- vanadium(III) nitride (space group #187), Ta solute, chemical potentials bounded by the elemental phases or spontaneous vacancy formation, competing compounds not considered: optB86b-vdW on r2SCAN geometries (remark: the same calculation in r2SCAN missed its lab check) activation energy for V-vacancy-mediated diffusion at equilibrium under V-rich conditions, referenced to the most stable site 7.25 eV, equilibrium E_a for V-vacancy-assisted diffusion from the ground-state site, N-rich 4.51 eV